First-principles data

When Mg14ZnGa (space group Amm2, No. 38) is calculated with r²SCAN, the 450 nm reflectance is 90 %, the 550 nm reflectance is 90 %, the 633 nm reflectance is 89 % and the 650 nm reflectance is 89 %. We ran r²SCAN on Sr2AuZn4Ge3 (space group P-4m2, No. 115) and found that its 450 nm reflectance is 53 %, its 550 nm reflectance is 50 %, its 633 nm reflectance is 46 % and its 650 nm reflectance is 44 %. We ran r²SCAN on Y3Mg3Pt2Ag (space group P-62m, No. 189) and found that its 450 nm reflectance is 53 %, its 550 nm reflectance is 60 %, its 633 nm reflectance is 60 % and its 650 nm reflectance is 58 %. We ran r²SCAN on Y2Ag3 (space group Fdd2, No. 43) and found that its 450 nm reflectance is 57 %, its 550 nm reflectance is 67 %, its 633 nm reflectance is 71 % and its 650 nm reflectance is 71 %. We ran r²SCAN on Sc2HfRh4Zn (space group R-3m, No. 166) and found that its 450 nm reflectance is 36 %, its 550 nm reflectance is 41 %, its 633 nm reflectance is 51 % and its 650 nm reflectance is 53 %. We ran r²SCAN on Ni2PdAl3 (space group P4/mmm) and found that its 450 nm reflectance is 41 %, its 550 nm reflectance is 30 %, its 633 nm reflectance is 38 % and its 650 nm reflectance is 45 %. We ran r²SCAN on Ti3Mn2Pt (space group P4/mmm) and found that its 450 nm reflectance is 61 %, its 550 nm reflectance is 59 %, its 633 nm reflectance is 57 % and its 650 nm reflectance is 57 %. When Ca2Au3Ga4Al (space group P-4m2, No. 115) is calculated with r²SCAN, the 450 nm reflectance is 51 %, the 550 nm reflectance is 51 %, the 633 nm reflectance is 54 % and the 650 nm reflectance is 54 %. When V4MnRu3 (space group P4/mmm, No. 123) is calculated with r²SCAN, the 450 nm reflectance is 58 %, the 550 nm reflectance is 57 %, the 633 nm reflectance is 58 % and the 650 nm reflectance is 58 %. We ran r²SCAN on BaAg2Zn3 (space group P6/mmm, No. 191) and found that its 450 nm reflectance is 71 %, its 550 nm reflectance is 73 %, its 633 nm reflectance is 72 % and its 650 nm reflectance is 72 %. When Mg4GaSn4 (space group I4/mmm) is calculated with r²SCAN, the 450 nm reflectance is 83 %, the 550 nm reflectance is 82 %, the 633 nm reflectance is 82 % and the 650 nm reflectance is 82 %. We ran r²SCAN on LaSc2Zn3 (space group P4/mmm, No. 123) and found that its 450 nm reflectance is 57 %, its 550 nm reflectance is 53 %, its 633 nm reflectance is 52 % and its 650 nm reflectance is 52 %. We ran r²SCAN on Mg14ZrAl (space group Amm2, No. 38) and found that its 450 nm reflectance is 78 %, its 550 nm reflectance is 78 %, its 633 nm reflectance is 79 % and its 650 nm reflectance is 79 %. When bcc Fe (space group Im-3m) is calculated with r²SCAN, the 450 nm reflectance is 48 %, the 550 nm reflectance is 51 %, the 633 nm reflectance is 52 % and the 650 nm reflectance is 53 %. When SrPt2ZnAl (space group I-4m2) is calculated with r²SCAN, the 450 nm reflectance is 49 %, the 550 nm reflectance is 56 %, the 633 nm reflectance is 64 % and the 650 nm reflectance is 63 %. We ran r²SCAN on Y2MgNi4Sn3 (space group P-4m2, No. 115) and found that its 450 nm reflectance is 38 %, its 550 nm reflectance is 44 %, its 633 nm reflectance is 55 % and its 650 nm reflectance is 57 %.